H adlayer on the Ir(100) surface, slab cell with a surface area of 1.19 nm²; harmonic free energies on r2SCAN+rVV10//rev-vdW-DF2 (remark: rough, and ignores reactions); steady coverage at thermodynamic equilibrium under 10 Pa H2 at 200 °C: 13.4 per nm²; steady coverage at thermodynamic equilibrium under 10 Pa H2 at 300 °C: 13.4 per nm²; steady coverage at thermodynamic equilibrium under 10 Pa H2 at 400 °C: 13.4 per nm²